Computed values

TASK on r2SCAN geometries predicts that InAlP2 (space group P-4m2) with 12.5% of the Al atoms replaced by Ge (1.4×10²¹ cm⁻³) (ordered alloy, periodic array of neutral dopants, at the undoped r2SCAN lattice, no spin-orbit coupling) (remark: not checked against measurements) has a calculated mean energy of the minority-spin Ge s level in the gap (above the valence band edge) of 2.32 eV, a calculated bottom of the minority-spin Ge s level in the gap (above the valence band edge) of 2.11 eV, a calculated top of the minority-spin Ge s level in the gap (above the valence band edge) of 2.43 eV, a filling of the minority-spin Ge s level in the gap of 1 % and a share on Ge of the minority-spin Ge s level in the gap of 30 %.